When interstitial C at the coincidence heterointerface joining Si-terminated NiSi$_{2}$(111) to N-terminated TiN(111) (one solute atom per 0.88 nm², matched at 7:12 surface cells, rotated by 10.9°, TiN strained by -2.8% and -2.8%) is calculated with RPBE (remark: the same calculation in r2SCAN missed its lab check; an idealized interface, with no sites tried inside the TiN; the conductor would break within itself first; the fracture surfaces are metastable), the Δ(2γ_int) per solute atom in the Rice-Wang model, solute on the NiSi$_{2}$ fracture surface (negative = embrittling) is -0.28 eV.
When bcc W Σ3 (112)[1$\bar{1}$0] symmetric tilt grain boundary containing Ag solute (one solute atom per 0.74 nm²) is calculated with RPBE (remark: only its sign in r2SCAN was checked against measurements), the Rice-Wang embrittlement energy per solute atom, signed negative for embrittlers and positive for cohesion enhancers, solute not redistributed after cleavage is -1.80 eV.
We ran r²SCAN on Hf at the coincidence interface of Cu(111) with Al-terminated α-Al2O3(0001) (one solute atom per 0.72 nm², matched at 13:4 surface cells, rotated by 13.9°, Al2O3 strained by -4.2% and -4.2%) (remark: this method missed its lab check; an idealized interface, with no sites tried inside the Al2O3; the cell's two interfaces act on each other across the thin layer; the fracture surfaces are metastable) and found that its free-surface minus interface segregation energy per solute atom (Rice-Wang, negative = embrittling), with the solute on the Cu fracture surface is 1.38 eV and its change in ideal work of separation per area, solute remaining on the Cu surface is 0.31 J m-2.
We ran RPBE on the Ga atom at the [1$\bar{1}$00]-axis symmetric tilt grain boundary on the (11$\bar{2}$1) plane of hcp Ru (one solute atom per 0.84 nm²) (remark: only its sign in r2SCAN was checked against measurements) and found that its ΔW$_{sep}$ per solute atom (Rice-Wang), solute at the most stable site of either fracture surface, negative for embrittlement is -1.32 eV.
We ran r²SCAN on fcc Rh Σ11 (113)[1$\bar{1}$0] symmetric tilt grain boundary containing Ge solute (one solute atom per 0.84 nm²) (remark: only its sign was checked against measurements) and found that its ΔW$_{sep}$ per solute atom (Rice-Wang), solute at the most stable site of either fracture surface, negative for embrittlement is -1.09 eV and its segregation-induced change in ideal work of fracture per unit area, solute at its most stable site on either fracture surface is -0.21 J m-2.
When Cl at the coincidence interface of W(001) with TiN(001) (one solute atom per 0.80 nm², matched at 8:9 surface cells, rotated by 45°, TiN strained by -0.2% and -0.2%) is calculated with RPBE (remark: the same calculation in r2SCAN missed its lab check; an idealized interface, with no sites tried inside the TiN; a lower, rearranged form isn't counted), the free-surface minus interface segregation energy per solute atom (Rice-Wang, negative = embrittling), with the solute on the W fracture surface is -3.85 eV.
We ran RPBE on In at the coincidence interface of Mo(110) with bcc Ta(110) (one solute atom per 0.63 nm², matched at 9:8 surface cells, rotated by 19.5°, Ta strained by 1.1% and 1.1%) (remark: the same calculation in r2SCAN missed its lab check; an idealized interface, with no sites tried inside the Ta; an atom of the conductor has entered the other material) and found that its free-surface minus interface segregation energy per solute atom (Rice-Wang, negative = embrittling), with the solute on the Ta fracture surface is -1.62 eV.
When Ru at the Σ9 (221)[1-10] symmetric tilt grain boundary in fcc Ir (one solute atom per 0.89 nm²) is calculated with r²SCAN (remark: only its sign was checked against measurements), the ΔW$_{sep}$ per solute atom (Rice-Wang), solute at the most stable site of either fracture surface, negative for embrittlement is -0.07 eV and the segregation-induced change in ideal work of fracture per unit area, solute at its most stable site on either fracture surface is -0.01 J m-2.
When interfacial Sc at coincident Mo(110)/TiN(001) (one solute atom per 0.84 nm², matched at 12:10 surface cells, rotated by 26.2°, TiN strained by -1.9% and -4.1%) is calculated with PBEsol (remark: the same calculation in r2SCAN missed its lab check; an idealized interface, with no sites tried inside the TiN; the fracture surfaces are metastable), the free-surface minus interface segregation energy per solute atom (Rice-Wang, negative = embrittling), with the solute on the Mo fracture surface is -0.69 eV.
We ran rev-vdW-DF2 on Ni at the coincidence interface of Cu(111) with two sheets of graphene (one solute atom per 0.66 nm², matched at 12:13 surface cells, rotated by 16.1°, graphene strained by -1.5% and -1.5%) (remark: the same calculation in r2SCAN missed its lab check; an idealized interface, with no sites tried inside the graphene) and found that its Rice-Wang strengthening energy per solute atom (negative if embrittling) with the solute on the graphene fracture surface is 3.34 eV.
We ran PBEsol on Cl at the coincidence interface of Ru(0001) with Ta-terminated WC-type TaN(0001) (one solute atom per 1.01 nm², matched at 16:13 surface cells, rotated by 13.9°, TaN strained by 2.2% and 2.2%) (remark: the same calculation in r2SCAN missed its lab check; an idealized interface, with no sites tried inside the TaN; the conductor would break within itself first) and found that its Δ(2γ_int) per solute atom in the Rice-Wang model, solute on the TaN fracture surface (negative = embrittling) is -5.97 eV.
When rhenium at the coincidence interface of copper (111) with silicon-terminated 3C-SiC(111) (one solute atom per 0.72 nm², matched at 13:9 surface cells, rotated by 13.9°, SiC strained by -1.4% and -1.4%) is calculated with RPBE (remark: the same calculation in r2SCAN missed its lab check; an idealized interface, with no sites tried inside the SiC; the conductor would break within itself first), the free-surface minus interface segregation energy per solute atom (Rice-Wang, negative = embrittling), with the solute on the Cu fracture surface is 1.04 eV.
When As at the bcc Mo Σ5 (310)[001] symmetric tilt GB (one solute atom per 0.78 nm²) is calculated with RPBE (remark: only its sign in r2SCAN was checked against measurements), the Rice-Wang embrittlement energy per solute atom, signed negative for embrittlers and positive for cohesion enhancers, solute not redistributed after cleavage is -2.01 eV.
When B substituting for Si at the coincidence interface of B20 CoSi(001) with N-terminated TiN(111) (one solute atom per 1.15 nm², matched at 6:15 surface cells, rotated by 0°, TiN strained by 1.5% and -2.4%) is calculated with RPBE (remark: the same calculation in r2SCAN missed its lab check; an idealized interface, with no sites tried inside the TiN; the host has moments that may be an artifact; the interface was relaxed in a higher electronic state), the Δ(2γ_int) per solute atom in the Rice-Wang model, solute on the TiN fracture surface (negative = embrittling) is -0.22 eV.
We ran PBEsol on B in an interstitial site at the Si-terminated CoSi$_{2}$(111)–Ru(0001) coincidence boundary (one solute atom per 0.86 nm², matched at 7:13 surface cells, rotated by 5.2°, Ru strained by 2% and 2%) (remark: the same calculation in r2SCAN missed its lab check; an idealized interface, with no sites tried inside the Ru; it's nearly two separate defects in one place; on the faces it's nearly two separate defects; the conductor would break within itself first) and found that its Δ(2γ_int) per solute atom in the Rice-Wang model, solute on the CoSi$_{2}$ fracture surface (negative = embrittling) is 0.39 eV.
We ran RPBE on interfacial Ti at coincident Rh(111)/TiN(001) (one solute atom per 1.00 nm², matched at 16:11 surface cells, rotated by 4.3°, TiN strained by 2.4% and -0.8%) (remark: the same calculation in r2SCAN missed its lab check; an idealized interface, with no sites tried inside the TiN) and found that its Δ(2γ_int) per solute atom in the Rice-Wang model, solute on the TiN fracture surface (negative = embrittling) is 4.49 eV.
We ran r²SCAN on Ta at the Cu(111)/α-quartz SiO$_{2}$(0001) coincidence interface with O-terminated SiO$_{2}$ (one solute atom per 0.66 nm², matched at 4:1 surface cells, rotated by 0°, SiO2 strained by 2.8% and 2.8%) (remark: this method missed its lab check; an idealized interface, with no sites tried inside the SiO2; may depend strongly on the coverage; the conductor would break within itself first; the bare oxygen-rich face may have a lower form) and found that its free-surface minus interface segregation energy per solute atom (Rice-Wang, negative = embrittling), with the solute on the Cu fracture surface is 2.08 eV and its change in ideal work of separation per area, solute remaining on the Cu surface is 0.50 J m-2.
When C_Si at the coincidence-site interface between C54 TiSi$_{2}$(001) and 3C-SiC(111) terminated by Si (one solute atom per 0.59 nm², matched at 3:7 surface cells, rotated by 10.7°, SiC strained by 1.6% and 1%, with a the shortest axis and c the longest) is calculated with PBEsol (remark: the same calculation in r2SCAN missed its lab check; an idealized interface, with no sites tried inside the SiC; includes a transfer of charge that parted faces wouldn't have), the Δ(2γ_int) per solute atom in the Rice-Wang model, solute on the SiC fracture surface (negative = embrittling) is 0.57 eV.
When substitutional Cl on Al sites at the IrAl(110)/O-terminated α-quartz SiO2(0001) coincidence interface (one impurity atom per 1.27 nm², near-coincidence match of 10:6 surface cells, in-plane rotation 0°, misfit accommodated by straining SiO2 1.4% and -0.6%) is calculated with RPBE (remark: the same calculation in r2SCAN missed its lab check; an idealized interface, with no sites tried inside the SiO2; the partner has distorted; a lower, rearranged form isn't counted; the conductor would break within itself first; the fracture surfaces are metastable; the bare oxygen-rich face may have a lower form), the Δ(2γ_int) per solute atom in the Rice-Wang model, solute on the IrAl fracture surface (negative = embrittling) is -3.25 eV.
We ran RPBE on P substituting for Al at the coincidence interface of Al$_{3}$Sc(111) with N-terminated WC-type TaN(0001) (one solute atom per 0.87 nm², matched at 1:4 surface cells, rotated by 0°, TaN strained by -1.6% and -1.6%) (remark: the same calculation in r2SCAN missed its lab check; an idealized interface, with no sites tried inside the TaN; the conductor would break within itself first; the fracture surfaces are metastable) and found that its Δ(2γ_int) per solute atom in the Rice-Wang model, solute on the Al$_{3}$Sc fracture surface (negative = embrittling) is -0.91 eV.
We ran r²SCAN on substitutional Ru on an Si site at the coincidence interface between tetragonal MoSi$_{2}$(110) and Si-terminated cubic 3C-SiC(111) (one solute atom per 0.71 nm², matched at 4:9 surface cells, rotated by 0.1°, SiC strained by -2% and -2.3%) (remark: this method missed its lab check; an idealized interface, with no sites tried inside the SiC; may not be fully relaxed) and found that its Δ(2γ_int) per solute atom in the Rice-Wang model, solute on the MoSi$_{2}$ fracture surface (negative = embrittling) is -0.07 eV and its change in work of separation per unit area, solute on the MoSi$_{2}$ fracture surface is -0.02 J m-2.
We ran RPBE+D4 on substitutional Ni_Ti at the coincidence-site interface of C54-structure TiSi$_{2}$(001) with a graphene bilayer (one solute atom per 0.59 nm², matched at 1:4 surface cells, rotated by 0.1°, graphene strained by -2.8% and -3.4%, with a the shortest axis and c the longest) (remark: the same calculation in r2SCAN missed its lab check; an idealized interface, with no sites tried inside the graphene; its dispersion energy is unsure; its electronic state is unsure; the fracture surfaces are metastable) and found that its Δ(2γ_int) per solute atom in the Rice-Wang model, solute on the TiSi$_{2}$ fracture surface (negative = embrittling) is -0.39 eV.
When interstitial F at the coincidence interface of Pnma NiSi(010) with Ta-terminated WC-type TaN(0001) (one solute atom per 1.42 nm², matched at 5:19 surface cells, rotated by 7.4°, TaN strained by 3.5% and -3%) is calculated with RPBE (remark: the same calculation in r2SCAN missed its lab check; an idealized interface, with no sites tried inside the TaN; the conductor would break within itself first), the Δ(2γ_int) per solute atom in the Rice-Wang model, solute on the NiSi fracture surface (negative = embrittling) is -2.58 eV.
We ran r²SCAN on substitution of Si by Ni at the coincidence interface formed by the Si-terminated (111) surface of CoSi$_{2}$ and the (0001) surface of β-Si$_{3}$N$_{4}$ (one solute atom per 0.49 nm², matched at 4:1 surface cells, rotated by 0°, Si3N4 strained by -1.2% and -1.2%) (remark: this method missed its lab check; an idealized interface, with no sites tried inside the Si3N4; depends on the coverage, as the cell is narrow; the fracture surfaces are metastable) and found that its Δ(2γ_int) per solute atom in the Rice-Wang model, solute on the CoSi$_{2}$ fracture surface (negative = embrittling) is -0.51 eV and its change in work of separation per unit area, solute on the CoSi$_{2}$ fracture surface is -0.17 J m-2.